crystal	space group	case	functional	remark	result
orthorhombic tantalum pentoxide (Ta2O5)	Pmmn	-	r2SCAN	-	harmonic mean of the directional hole effective masses 2.186 m_0
MgCo2O3	P3m1	-	AM05+U	doubtful	harmonic mean of the directional hole effective masses 0.825 m_0
Sn2Sc2Se5	Cm	-	PBE	-	harmonic mean of the directional hole effective masses 0.537 m_0
Ca2PH	P-6m2	at 6 GPa	r2SCAN	-	harmonic mean of the directional hole effective masses 1.130 m_0
trigonal ordered MoSe1.5Te0.5	P3m1	(0001) biaxial strain, ε = -1.2%	LDA	-	harmonic mean of the directional hole effective masses 1.458 m_0
orthorhombic AlB5N6	Amm2	at a pressure of 1.5 GPa	GFN1-xTB (tight binding)	doubtful	harmonic mean of the directional hole effective masses 1.798 m_0
monoclinic ordered Sn0.75Ge0.25O2	P2	+2% [010] uniaxial strain, lateral dimensions fixed	PBE	doubtful	harmonic mean of the directional hole effective masses 0.624 m_0
pyrochlore lutetium pyrogermanate	Fd-3m	-	PBE	-	harmonic mean of the directional hole effective masses 1.862 m_0
HfTi3O8	C2/m	+2.4% shear strain between [001] and [010]	r2SCAN	-	harmonic mean of the directional hole effective masses 2.354 m_0; ΔE vs. the undeformed cell 2.421 meV atom⁻¹; stress in shear 2.956 GPa
orthorhombic CaZn3O4	Amm2	(010) biaxial strain, ε = -2%	mBJ	-	harmonic mean of the directional hole effective masses 1.226 m_0
GaAlP2	Pmc21	-	r2SCAN	-	harmonic mean of the directional hole effective masses 0.369 m_0
Cs2PbMgBr6	P4/mmm	-	PBEsol	-	harmonic mean of the directional hole effective masses 0.185 m_0
cubic Pb2TiSnO6	Fm-3m	uniaxial strain ∥ [110]: -2%	PBE	doubtful	harmonic mean of the directional hole effective masses 0.581 m_0
trigonal YAl4BN6	P3m1	at a pressure of 3 GPa	PBE	doubtful	harmonic mean of the directional hole effective masses 1.050 m_0
orthorhombic YScAlN3	Imm2	-	LDA	-	harmonic mean of the directional hole effective masses 0.389 m_0
tetragonal CaAl2ZrO6	P4/mmm	cell parameters taken from SrAl2ZrO6	r2SCAN	-	harmonic mean of the directional hole effective masses 0.811 m_0